Computed values

H-covered Si(110) with one adatom bound to each topmost Si, etch step (*Si)(*SiH)2Si(NH2) + HF(g) → (*Si)(*SiH)SiF(NH2) + *SiH2 (HF breaking the Si-Si chain bond), A_cell = 1.25 nm² by r²SCAN+rVV10 => out-of-plane dipole change per cell at the transition state (relative to the surface before reaction, positive outwards) -0.10 e Å, net charge on the reacting F atom at the transition state from Hirshfeld population analysis -0.20 e, net charge on the reacting H atom at the transition state from Hirshfeld population analysis 0.02 e, shift in the cell's outward dipole moment in the adsorbed-product state, referenced to the surface before the step -0.03 e Å
(101)-oriented α-cristobalite SiO2 with 4.9 single surface silanol groups per square nanometer, etch step (*O)SiF3 + FNO(g) → *ONO + SiF4(g) (FNO breaking the last Si-O back bond; once the site has reacted with 2 HF), A_cell = 1.63 nm² by r²SCAN+rVV10 => outward dipole difference per cell, μ_final − μ_initial, between the surfaces after and before the step, with any gaseous product desorbed 0.18 e Å